Computed values

| crystal | case | functional | remark | average Os nearest-neighbor distance [angstrom] | shortest bond length around Os [angstrom] | maximum Os–ligand bond length [angstrom] | Os displacement from the substitutional site [angstrom] | average first-shell distance around the replaced atom in the undoped lattice [angstrom] | mean linear eigenstrain of the cell [%] |
|---|---|---|---|---|---|---|---|---|---|
| 2H-WS2 (P63/mmc) with a substitutional Os_W density of 7.7×10²⁰ cm⁻³ (4.17% of the W sublattice) | bulk layered crystal, periodic array of neutral dopants, at the undoped r2SCAN+rVV10 lattice, site symmetry mm2 | r²SCAN+rVV10 | not checked against measurements | 2.386 | 2.325 | 2.416 | 0.29 | 2.409 | 0.037 |